DFT results

crystal	system	method	⁶⁹Ga quadrupolar coupling constant C_Q [MHz]	EFG asymmetry parameter η	N↑ − N↓ in the atom's Voronoi cell [electrons]	p-orbital spin population in the atom's PAW sphere [electrons]
GaN	native N interstitial (N_i), charge 0, spin 1/2, about Cs symmetry, nucleus: Ga with 4 N at 1.92 to 1.95 Å, 4.56 Å from the atom with the most spin, mean of 2 alike	HSE06 hybrid DFT	5.17	0.67	0.002	0.001